Simulation summary

Formula  Symmetry  System  Method  Result
VSnSe₄ (vanadium tin selenide)  P2/m, No. 10  +3.6% uniaxial strain along [001], other dimensions held  PBE+D3(BJ)  mean distance to the closest neighbouring atom 2.552 Å; shortest V–neighbor distance in the first coordination shell 2.499 Å; longest V–neighbour distance in the first coordination sphere 2.529 Å
ordered Mg₀.₅Zn₀.₅O  P4̄m2, No. 115  +3.6% shear strain between [110] and [001]  DFT-PBEsol  mean distance to the closest neighbouring atom 1.967 Å; shortest Mg–neighbor distance in the first coordination shell 1.962 Å; longest Mg–neighbour distance in the first coordination sphere 1.987 Å
ordered Ge₀.₇₅Si₀.₂₅O₂  P2/m, No. 10  +1.6% uniaxial strain along [001], other dimensions held  DFT-PBE  mean distance to the closest neighbouring atom 1.860 Å; shortest Ge–neighbor distance in the first coordination shell 1.877 Å; longest Ge–neighbour distance in the first coordination sphere 1.985 Å
Ru-Mo compound Ru₄Mo₃  R3̄m, No. 166  on the lattice of Ru4Co3  DFT-PBEsol  mean distance to the closest neighbouring atom 2.557 Å; mean distance between the molybdenum site and the 12 closest atoms 2.582 Å